Calculated properties

pristine Co(0001), surface Co atom (bonded to 9 Co, and to W of the adsorbate; 0.2 Å below the adsorbate-free surface's top heavy atom) beside intact adsorbed WF6, 1.19 nm⁻² coverage by r2SCAN on r2SCAN+rVV10 geometries (remark: partly dissociated, with a bond stretched by over 18%) → ground-state partial charge on Co from Bader analysis -0.20 e, Bader atomic charge q(Co) in the core-hole final state, hole charge counted -0.26 e, ground-state spin moment on the cobalt atom 1.47 Bohr magnetons, Co local spin moment in the core-ionized state 0.22 Bohr magnetons